Calculated properties

tetragonal Ti$_6$Ga$_2$C (space group P4/mmm, tetragonal)
functional: PBEsol
single-crystal elastic constant C33: 199.7 GPa
single-crystal elastic constant C44: 86.70 GPa
VRH Poisson's ratio: 0.259
v$_L$ (polycrystal): 6.760 km s⁻¹
polycrystalline transverse sound velocity: 3.854 km s⁻¹
elastic-constant Debye temperature T$_D$: 520.2 K

monoclinic Ta$_5$Co (space group P2/m, monoclinic)
functional: r2SCAN
electronic DOS in a window of about ±0.4 eV centered on the Fermi energy: 0.733 states/eV per atom
spin polarisation near the Fermi level: -2.43 %
frequency of the highest optical mode at Γ in the computed cell: 203.2 1/cm
maximum local spin moment: 1.442 μ_B

epsilon-Cu$_3$Sn (space group Pmmn, orthorhombic)
functional: HSE06
min. optical phonon freq. at Γ (imag. as negative): 89.10 1/cm

rhombohedral Mg$_2$Ga$_3$AlO$_8$ (space group R3m, rhombohedral)
functional: PET-OMAD-S (machine-learned potential)
cell volume per atom: 10.1 Å3/atom

3R-LaCuO$_2$, (0001) in-plane biaxial strain of -1.2%
functional: HSE06
computed minimum vertical band gap: 4.019 eV
strain energy: 2.964 meV per atom
average in-plane stress (tensile positive): -2.220 GPa

tetragonal Y$_4$AuZn (space group P4/mmm, tetragonal)
functional: WC
min. optical phonon freq. at Γ (imag. as negative): 56.74 1/cm

NaLaIn2Cl6 (space group R3)
functional: evGW@r²SCAN
computed minimum vertical band gap: 7.553 eV

tetragonal CsCd$_2$GaSe$_4$ (space group I-42m, tetragonal)
functional: r2SCAN
remark: without LO-TO splitting
highest optical phonon frequency at Γ: 248 1/cm